Within r²SCAN+D4, orthorhombic CCuNO (Cmcm, #63) is found to have a softest optical mode frequency at q = 0 (negative if unstable) of -85.56 1/cm, an ε$_∞$ (isotropic average) of 4.732 and a long-wavelength index of refraction (isotropic average) of 2.175. Within r2SCAN meta-GGA, monoclinic Cd$_3$LiO$_4$Tl (Cm, #8) is found to have a softest optical mode frequency at q = 0 (negative if unstable) of -26.90 1/cm, an ε$_∞$ (isotropic average) of 5.715 and a long-wavelength index of refraction (isotropic average) of 2.390. Within HISS, Mg2AgZn2Hg (C2/m) (+2.25% biaxial strain in the (001) plane) is found to have a softest optical mode frequency at q = 0 (negative if unstable) of 11.65 1/cm. orthorhombic CuHfIr (Cmcm, #63) was studied in r2SCAN meta-GGA, where its softest optical mode frequency at q = 0 (negative if unstable) equals 86.43 1/cm. L12 Rh$_3$Ta was studied in BEEF-vdW, where its softest optical mode frequency at q = 0 (negative if unstable) equals 122.2 1/cm. Within DFT (PBEsol), trigonal Al$_2$As$_3$In$_2$N (P3m1, #156) is found to have a softest optical mode frequency at q = 0 (negative if unstable) of 40.20 1/cm. orthorhombic PtS$_4$Sn (Imma, #74) was studied in r2SCAN meta-GGA, where its softest optical mode frequency at q = 0 (negative if unstable) equals 75.41 1/cm, its direction-averaged lattice contribution to the thermal conductivity at 300 K equals 14.54 W m-1 K-1 and its direction-averaged lattice contribution to the thermal conductivity at 300 K with every element isotopically pure equals 14.88 W m-1 K-1. rhombohedral AuCa$_2$P (R3m, #160) was studied in DFT (PBEsol), where its softest optical mode frequency at q = 0 (negative if unstable) equals 76.78 1/cm.